Calculated properties

crystal	symmetry	system	functional	result
ReRu	P-3m1, #164	-	PET-OMat-S (machine-learned potential)	mean atomic volume 14.4 A^3/atom
TaWGe2Si2	Amm2, #38	-	DFT (LDA)	N(E) within ~0.4 eV of EF 0.275 states/eV per atom
CuAuTe(010) slab	Cmcm, #63	13.3 Å film	DFT-PBEsol	γ_surf 0.28 J/m2
Li4PbSe2I2	P4/mmm, #123	S_I defect (8-fold site), 25% S	DFT-PBE	total magnetic moment per cell 1 μ_B; largest atomic spin magnetic moment 0.088 μ_B
PbSnSSe(11-20) slab	R3m, #160	6.4 Å film	DFT-r2SCAN	computed lowest direct band-gap energy E_dir 0.958 eV
CrSiTe3	-	Fe substituting for Cr in a sheet, 1 in 6	DFT-r2SCAN	largest atomic spin magnetic moment 3.323 μ_B
Cs2AgInClF5	I4mm, #107	-	DFT-PBEsol	computed Eg 1.82 eV
Au3CuSn4(100) slab	C2/m, #12	16.5 Å film	DFT-PBE	mean NN distance 2.719 Å; film thickness measured between the outermost atomic centers 15.93 Å; minimum atomic pair distance r_min 2.578 Å
TiRuO4(100) slab	Cmmm, #65	6.5 Å film	DFT-HSE06	magnetic moment 0.33 Bohr magnetons per atom
hcp ruthenium(0001) slab	-	10.6 Å film	PET-OMAD-S (machine-learned potential)	γ_surf 2.77 J/m2
RbBr	Immm	Sr substituting for Rb, under +3% of biaxial strain in the (110) plane, 25% Sr	DFT-PBE	unit cell dimension b 5.112 Å; unit cell dimension c 7.229 Å; mean distance between the dopant and its 6 nearest neighbours 3.393 Å
ordered W0.5Mo0.5SSe	P3m1, #156	S_Mo^0 defect, 24-atom cell, from the pure elements	MACE-MPA-0+D3(BJ) (machine-learned potential)	defect formation energy 4.89 eV
YP (yttrium phosphide)	Fm-3m, #225	(001) surface plane, 14.0 Å film	DFT-r2SCAN	γ_surf 0.81 J/m2
GeSb2Se2Te2	R-3m	(10-11) surface, 7.1 Å film	DFT-PBEsol	workfunction 4.56 eV
Cs4PdNiSb4	C2/m, #12	-	DFT-PBEsol	computed Eg 0.50 eV
romarchite (tin monoxide)	-	under -0.75% of biaxial strain in the (001) plane	DFT-r2SCAN	N(E) within ~0.4 eV of EF 0.035 states/eV per atom